First-principles data

With GFN1-xTB (tight binding), we obtain for trigonal S3SeW2 in P-3m1 (+2.4% (0001) biaxial strain) an E_strained − E_unstrained of 13.77 meV/atom and a mean biaxial stress (tension positive) of 5.047 GPa.
Calculations on rhombohedral sodium bismuth disulfide in R-3m (uniaxial strain ∥ [11-20]: +3%, transverse dimensions constant) with PBE yield an E_strained − E_unstrained of 5.577 meV/atom and a uniaxial stress (+ tensile, − compressive) of 2.369 GPa.
Calculations on L12 FePd3 in Pm-3m (+2.4% biaxial strain in the (110) plane) with MEAM (force field) yield an E_strained − E_unstrained of 11.87 meV/atom and a mean biaxial stress (tension positive) of 5.487 GPa.
With PBEsol, we obtain for tetragonal AlN4Sc2Y in I4/mmm (uniaxial [100] strain of +1%) an E_strained − E_unstrained of 1.009 meV/atom and a uniaxial stress (+ tensile, − compressive) of 2.935 GPa.
Calculations on tetragonal AlIrRuTi in P4mm (uniaxial [110] strain of +2%) with PET-OMat-S (machine-learned potential) yield an E_strained − E_unstrained of 5.302 meV/atom and a uniaxial stress (+ tensile, − compressive) of 5.928 GPa.
Calculations on cubic Hg4Se3Te in P-43m (+2% (001) biaxial strain) with PBE yield an E_strained − E_unstrained of 2.510 meV/atom and a mean biaxial stress (tension positive) of 0.642 GPa.
With SevenNet-l3i5 (machine-learned potential), we obtain for monoclinic Au2CoNiSn4 in C2/m (-4.5% (001) biaxial strain) an E_strained − E_unstrained of 24.72 meV/atom and a mean biaxial stress (tension positive) of -4.417 GPa.
With PBE, we obtain for titanium(IV) oxide(B) (uniaxial [001] strain of +3.6%) an E_strained − E_unstrained of 7.451 meV/atom and a uniaxial stress (+ tensile, − compressive) of 5.031 GPa.